Compound; Space group; Case; Theory; Remark; Result; expt.
CGe13; I-4m2, #119; gallium on the germanium site (Ga(Ge)) (site 4 of 7), 1/26 substitution; DFT (r2SCAN); -; "cell parameter a 3.891 angstrom; lattice parameter c 39.02 angstrom; average of the 4 shortest interatomic distances from the doping site 2.423 angstrom; ΔV/V (per-atom volumes) -0.044 %"; -
BaCa3Pd8; P3m1; neutral N interstitial, 36-atom cell, from the pure elements; vdW-DF3-opt2; doubtful: it includes the strain energy of another functional's geometry; energy of formation 0.39 eV; -
SSn; P2_12_12_1, #19; (001) slab, 8.3 Å thick film; HISS; -; calculated Eg (direct) 2.304 eV; bulk SSn (orthorhombic, Pnma): smallest direct gap 1.3 eV (bulk)
Al3As2Ga5N6; P3m1, #156; neutral arsenic vacancy (V(As)) (next to 4 Ga), 48-atom simulation cell; SCAN+rVV10; -; DOS near EF (about ±0.4 eV) 0.080 states/eV per atom; -
Bi2CaSn2; Cmcm, #63; neutral bismuth vacancy (V(Bi)) (next to 4 Bi, 4 Ca and 4 Sn), 30-atom simulation cell; DFT-PBEsol; -; DOS near EF (about ±0.4 eV) 0.509 states/eV per atom; -
KLiO6Ta2; R3, #146; -; SevenNet-l3i5+D3(BJ) (machine-learned potential); -; enthalpy of formation -2.69 eV/atom; -
Sr4Te3; R-3m, #166; -; vdW-DF-cx; doubtful: it includes the strain energy of another functional's geometry; enthalpy of formation -1.54 eV/atom; -
MnSi2; -; (001)-oriented slab, approximately 15 Å thick; DFT-PBEsol; -; work function 4.60 eV; -
Hf5N6Sc; C2/m, #12; -; DFT (r2SCAN); -; "cell parameter a 5.534 angstrom; b lattice parameter 9.580 angstrom; lattice parameter c 5.533 angstrom"; -
Ti2IrRhNi2Al2; P-4m2; Nb substituting for Ti, 1 in 8; DFT (r2SCAN); -; DOS near EF (about ±0.4 eV) 0.777 states/eV per atom; -
Au4In4SeTe7; Cm, #8; -; DFT (LDA); doubtful: it includes the strain energy of another functional's geometry; energy relative to the composition-weighted average of AuInTe2 and AuInSe2 in their I-42m forms 3.333 meV atom⁻¹; -
β-Nb2C; P-31m; Bi substituting for Nb, 1 in 18; DFT (LDA); doubtful: it includes the strain energy of another functional's geometry; energy of substitution 4.39 eV; -
chalcopyrite-type CuN2P; -; boron on the phosphorus site (B(P)), 1/8 substitution; DFT (r2SCAN); -; energy of substitution 0.01 eV; -
O2Si; C2/m, #12; -; r2SCAN+D3(BJ); -; enthalpy of formation -3.00 eV/atom; O2Si (alpha quartz, P3121): formation enthalpy -910.94 kJ/mol
Cu2GaPt5; Pbam, #55; palladium on the copper site (Pd(Cu)), 1/8 substitution; SOGGA; doubtful: it includes the strain energy of another functional's geometry; energy of substitution 0.23 eV; -
AsNb6PS12; Pm, #6; -; DFT-PBEsol; -; volume 17.5 Å³ per atom; -